{"compound": "reaction CH3CH2OH* + F* → CH3CH2O* + HF* on the Mo(110) surface", "method": "r2SCAN+rVV10//rev-vdW-DF2", "remark": "not checked against measurements", "reaction energy (each species adsorbed separately) [eV]": 0.16}